According to r²SCAN, In 3d core-level photoemission in Ba4In6O13 (space group Iba2) (reference: indium, in space group 139) has a binding energy EB (E_VBM = 0) of 443.57 eV, a core-electron binding energy shift (ΔCEBE) of -0.33 eV, an initial-state contribution to the core-level shift of -1.93 eV and a final-state relaxation component of ΔBE of 1.59 eV.